Calculated properties

According to harmonic transition-state theory on rev-vdW-DF2, the reaction SiIOCH(CH3)2* → SiOCH(CH3)2* + I* on Si/Ti-terminated Ti5Si3(0001) (remark: this method missed its lab check on barriers; the program warned about an electronic state) has a log10 of the forward rate constant in s⁻¹ (200 °C) of 4.2, a log10 of the forward rate constant in s⁻¹ (300 °C) of 5.7, a log10 of the forward rate constant in s⁻¹ (400 °C) of 6.7 and a log10 of the backward rate constant in s⁻¹ (300 °C, per site at unit coverages) of -1.8.
According to harmonic transition-state theory on optB88-vdW//rev-vdW-DF2, the reaction Ru(acac)2* + O* → Ru(acac)* + CH3C(O)2CHC(CH3)O* on Ru(10-11) (acac: acetylacetonate) (remark: the same calculation in rev-vdW-DF2 missed its lab check on barriers; the path may rise further; a much lower path may exist; only an estimate, as no saddle converged) has a log10 of the forward rate constant in s⁻¹ (200 °C, per site at unit coverages) of -11.3, a log10 of the forward rate constant in s⁻¹ (300 °C, per site at unit coverages) of -7.1 and a log10 of the forward rate constant in s⁻¹ (400 °C, per site at unit coverages) of -4.2.
According to harmonic transition-state theory on RPBE//rev-vdW-DF2, the reaction Mo(CH2CHCH2)Cp(CO)2* + O* → Mo(cyclo[CCHCHCHCH])(CH2CHCH2)(CO)2* + OH* on Mo(321) precovered with 10.8 O per nm² (1.67 nm² cell) (remark: an adsorbed state may be short-lived; it may split as it lands; may be too fast, as any rise to the separated fragments isn't counted) has a log10 of the forward rate constant in s⁻¹ (200 °C, per site at unit coverages) of -12.6, a log10 of the forward rate constant in s⁻¹ (300 °C, per site at unit coverages) of -8.2 and a log10 of the forward rate constant in s⁻¹ (400 °C, per site at unit coverages) of -5.2.
At the harmonic transition-state theory on r²SCAN+rVV10//rev-vdW-DF2 level, bond scission in adsorbed SiBrCH3 yielding SiCH3* + Br* on the Si/Ti-terminated (131) plane of the C54 polymorph of TiSi2 (Miller indices for a < b < c) (remark: the same calculation in rev-vdW-DF2 missed its lab check on barriers) shows a log10 of the forward rate constant in s⁻¹ (200 °C) of 11.7, a log10 of the forward rate constant in s⁻¹ (300 °C) of 11.8, a log10 of the forward rate constant in s⁻¹ (400 °C) of 11.8 and a log10 of the backward rate constant in s⁻¹ (300 °C, per site at unit coverages) of 1.8.
According to harmonic transition-state theory on RPBE//rev-vdW-DF2, the reaction N2H4* → NH2NH* + H* on Ir(211) precovered with 9.1 NH per nm² (1.09 nm² cell) (remark: the layer rearranges into a higher form than its reference, and a lower one may exist) has a log10 of the forward rate constant in s⁻¹ (200 °C) of 2.8, a log10 of the forward rate constant in s⁻¹ (300 °C) of 4.7, a log10 of the forward rate constant in s⁻¹ (400 °C) of 6.1 and a log10 of the backward rate constant in s⁻¹ (300 °C, per site at unit coverages) of 7.2.
At the harmonic transition-state theory on optB88-vdW//rev-vdW-DF2 level, the reaction Si3H8* → SiH3SiH2SiH2* + H* on Co/Si-terminated CoSi(100) precovered with 1.9 (Cp) per nm² (1.56 nm² cell) (remark: the same calculation in rev-vdW-DF2 missed its lab check on clean surfaces' barriers; an adsorbate has partly split; an adsorbed state may be short-lived; it may split as it lands) shows a log10 of the forward rate constant in s⁻¹ (200 °C) of 10.8, a log10 of the forward rate constant in s⁻¹ (300 °C) of 11.3 and a log10 of the forward rate constant in s⁻¹ (400 °C) of 11.6.
According to harmonic transition-state theory on rev-vdW-DF2, the reaction RhCl2* → RhCl* + Cl* on Rh(211) precovered with 3.7 P per nm² (1.07 nm² cell) (remark: this method missed its lab check on clean surfaces' barriers) has a log10 of the forward rate constant in s⁻¹ (200 °C) of 11.9, a log10 of the forward rate constant in s⁻¹ (300 °C) of 12.0, a log10 of the forward rate constant in s⁻¹ (400 °C) of 12.0 and a log10 of the backward rate constant in s⁻¹ (300 °C, per site at unit coverages) of 8.3.
At the harmonic transition-state theory on rev-vdW-DF2 level, the N2H4 + CH3O → CH3OH + NH2NH reaction with all species adsorbed on Hf/N-terminated HfN(100) (remark: this method missed its lab check on barriers; a lower minimum lies just before the saddle) shows a log10 of the forward rate constant in s⁻¹ (200 °C, per site at unit coverages) of 5.3, a log10 of the forward rate constant in s⁻¹ (300 °C, per site at unit coverages) of 6.5 and a log10 of the forward rate constant in s⁻¹ (400 °C, per site at unit coverages) of 7.4.